Computed values

Crystal & Symmetry & System & Theory & Remark & Result \\
\hline
Na4LiSc3F14 (sodium lithium scandium fluoride) & C2/m, no. 12 & - & r²SCAN & - & total magnetic moment per atom 0.0 μB/atom \\
LiHgI (lithium mercury iodide) & Cmcm, no. 63 & - & r²SCAN+rVV10 & - & E_form -0.9 eV atom⁻¹ \\
In2WN4 (indium tungsten nitride) & Fd-3m, no. 227 & - & r²SCAN & - & calculated density 8.68 g/cm3; decomposition energy ΔE_d (compound minus competing phases) 94 meV per atom; energy of cohesion 4.73 eV atom⁻¹ \\
CsTl(NO3)2 & R3m, no. 160 & gap: HSE06, wavelength: 589, thickness: 500 & r²SCAN with independent particles and HSE06's gap, where absorption reaches 1 per μm & by direct transitions alone, 0.55 eV above the indirect gap & photon energy at which the absorption coefficient reaches 1 μm⁻¹ 5.45 eV \\
CaTb2S4 (calcium terbium sulfide) & I-42d, no. 122 & no spin & r²SCAN & - & bulk modulus B 74 GPa \\
LiWN2H3 & P-6m2, no. 187 & - & vdW-DF3-opt2 & - & calculated density 5.75 g/cm3; decomposition energy ΔE_d (compound minus competing phases) 32 meV per atom \\
BiB3S6 & P-6c2 & - & HSE & - & calculated smallest direct band-gap energy E_g,dir 2.46 eV; calculated E_g (with SOC) 1.92 eV \\
MoGeSi & P4/nmm & - & r²SCAN & - & calculated energy band gap 0.0 eV \\
Ge2As2Te & Cc, no. 9 & - & r²SCAN+rVV10 & - & calculated Kane parameter E_p for the transition across the lowest direct bandgap 0.24 eV; calculated optical absorption edge minus bandgap 0.56 eV \\
Bi2Sn2Te5 (bismuth tin telluride) & P-3m1, no. 164 & - & r²SCAN+rVV10 & - & total magnetic moment per atom 0.0 μB/atom \\
Lu-Al compound Lu2Al & P63/mmc, no. 194 & - & r²SCAN+rVV10 & - & V/N 24 Å3/atom \\
LaAuO3 (lanthanum gold oxide) & Pnma, no. 62 & - & r²SCAN & - & E_form -2.0 eV atom⁻¹ \\